Computed values

- NaLi<sub>2</sub>I<sub>2</sub>Br (Cmc2<sub>1</sub>): r2SCAN+rVV10 Li–Br nearest-neighbor distance 2.51 angstrom, Li–I nearest-neighbor distance 2.75 angstrom, Na–Br nearest-neighbor distance 2.82 angstrom
- Tl<sub>3</sub>NpBr<sub>2</sub>F<sub>6</sub> (P-3m1): r2SCAN net magnetic moment μ 0.17 μB per atom
- TlAmTe<sub>2</sub> (R-3m): r2SCAN+rVV10 formation energy from the elements -1.03 eV atom⁻¹
- V<sub>6</sub>FeIr (Pm-3): r2SCAN shear modulus μ 114 GPa, E-modulus 291 GPa, Poisson's ratio 0.28, volumetric mass density 8.82 g/cm^3, modulus of hydrostatic compression 219 GPa, universal elastic anisotropy (A<sub>U</sub>) 0.34
- Sr2PdAuGa4 (Amm2): r2SCAN N(E<sub>F</sub>) with SOC 0.39 per eV per atom
- HfRuIrGa (F-43m): r2SCAN imaginary dielectric function ε<sub>2</sub> (interband only) at 3 eV 13, imaginary dielectric function ε<sub>2</sub> (interband only) at 5 eV 18
- BaAuH<sub>2</sub> (P2<sub>1</sub>/c): r2SCAN Au–H nearest-neighbor distance 1.67 angstrom, first-neighbor distance r(H–H) 2.33 angstrom, Ba–H nearest-neighbor distance 2.69 angstrom
- Ca<sub>3</sub>Au<sub>2</sub>Sn (P4/mmm): r2SCAN ⟨q<sub>Bader</sub>⟩(Ca) 1.37 e, ⟨q<sub>Bader</sub>⟩(Au) -1.41 e, ⟨q<sub>Bader</sub>⟩(Sn) -1.29 e